{"formula": "NaLi7O4", "sg": "P-43m", "xc": "LDA (VWN)", "remark": "doubtful: it includes the strain energy of another functional's geometry", "energy relative to the composition-weighted average of Li2O and Na2O in their Fm-3m forms [meV/atom]": 66.31}